Computed values

| crystal | system | method | remark | defect-induced initial-state ΔE<sub>B</sub>(Ga 2p) for one atom at a distance of 3.2 Å from the defect center [eV] | defect-induced initial-state ΔE<sub>B</sub>(Ga 2p) for one atom at a distance of 3.3 Å from the defect center [eV] | defect-induced initial-state ΔE<sub>B</sub>(N 1s) for one atom at a distance of 3.4 Å from the defect center [eV] | defect-induced initial-state ΔE<sub>B</sub>(N 1s) for one atom at a distance of 3.5 Å from the defect center [eV] |
|---|---|---|---|---|---|---|---|
| (0001) GaN capped with Al<sub>2</sub>O<sub>3</sub> | interstitial H (charge +1; 2.2 Å into the GaN from the interface at the Ga face (0001) of GaN; nearest its centre are H at 0.0 Å, N at 1.0 Å and Ga at 2.0 Å) in a stack | PBEsol on HSE06 geometries | atoms' shifts narrowly missed their lab check; one small model of the interface; the glass has partly ordered | 0.37 | 0.38 | 0.35 | 0.34 |